Calculated properties

| crystal | space group | theory | remark | mixing enthalpy with respect to Fm-3m MgO and Fm-3m BaO [meV per atom] |
|---|---|---|---|---|
| Ba3MgO4 | Pm-3m | LDA (VWN) | doubtful: it includes the strain energy of another functional's geometry | 371.5 |